First-principles data

compound	symmetry	case	theory	remark	result
ZrTiB4	P6/mmm	(11-20) surface, 7.7 Å film	GGA-PBEsol	-	average DOS within approximately ±0.2 eV of the Fermi level 0.471 states/eV per atom
(1 1 0)-oriented XA-type Fe₂CoSi surface	-	3.9 Å slab	BEEF-vdW	-	average DOS within approximately ±0.2 eV of the Fermi level 0.975 states/eV per atom; spin polarization near the Fermi level -34.62 %; maximum local spin moment 2.668 Bohr magnetons
Mg₃YCu₃ intermetallic	P6₃/m, no. 176	(0001) slab, 4.4 Å slab	GGA-PBEsol	-	average DOS within approximately ±0.2 eV of the Fermi level 0.729 states/eV per atom
IrPt2Sn4	R-3m	(11-20) surface, 10.6 Å film	GGA-PBEsol	-	average DOS within approximately ±0.2 eV of the Fermi level 0.479 states/eV per atom
titanium tungsten oxide TiWO₃	C2/m, no. 12	(1 0 0) slab, 20.8 Å slab	SCAN+rVV10	-	average DOS within approximately ±0.2 eV of the Fermi level 0.507 states/eV per atom
MgScGa intermetallic	Pnma, no. 62	(0 0 1) slab, 8.3 Å slab	BEEF-vdW	-	average DOS within approximately ±0.2 eV of the Fermi level 1.107 states/eV per atom
vanadium tantalum niobium carbide V₂TaNb₂C₅	C2/m, no. 12	-	GGA-PBEsol	-	average DOS within approximately ±0.2 eV of the Fermi level 0.379 states/eV per atom; arithmetic mean of the Voigt and Reuss shear moduli 211.1 GPa; E_Hill 514.5 GPa; Poisson's ratio (Voigt–Reuss–Hill average) 0.218; longitudinal wave velocity of the polycrystalline aggregate 8.251 km s⁻¹; transverse sound velocity vt of the polycrystalline aggregate 4.952 km s⁻¹
SrPtZn intermetallic	P6̄m2, no. 187	(112̄0) slab, 4.3 Å slab	GGA-PBEsol	doubtful	average DOS within approximately ±0.2 eV of the Fermi level 0.380 states/eV per atom
Ag3Sn	P63/mmc	-	LDA	-	average DOS within approximately ±0.2 eV of the Fermi level 0.270 states/eV per atom
CoSn4	P4/nbm	(100) surface, 12.4 Å film	HSE06	doubtful	average DOS within approximately ±0.2 eV of the Fermi level 0.326 states/eV per atom
Ni8Cu	I4/mmm	(110) surface, 20.8 Å film	SOGGA	-	average DOS within approximately ±0.2 eV of the Fermi level 1.744 states/eV per atom; spin polarization near the Fermi level -78.37 %; maximum local spin moment 0.712 Bohr magnetons
Ni8Al	I4/mmm	(001) surface, 7.0 Å film	GGA-PBEsol	-	average DOS within approximately ±0.2 eV of the Fermi level 1.570 states/eV per atom; spin polarization near the Fermi level -68.35 %; maximum local spin moment 0.573 Bohr magnetons
(1 1 0)-oriented Heusler Zr₂TiAl surface	-	4.8 Å slab	GGA-PBEsol	-	average DOS within approximately ±0.2 eV of the Fermi level 1.764 states/eV per atom; maximum local spin moment 0.000 Bohr magnetons
AuAg₄In intermetallic	Cmmm, no. 65	(1 0 0) slab, 6.1 Å slab	r²SCAN	doubtful	average DOS within approximately ±0.2 eV of the Fermi level 0.289 states/eV per atom
Rh2NiGa3	P4/mmm	(101) surface, 11.3 Å film	GGA-PBEsol	-	average DOS within approximately ±0.2 eV of the Fermi level 0.624 states/eV per atom
TaNb₂W₂Mo intermetallic	Cmmm, no. 65	(1 0 0) slab, 9.6 Å slab	r²SCAN	-	average DOS within approximately ±0.2 eV of the Fermi level 1.176 states/eV per atom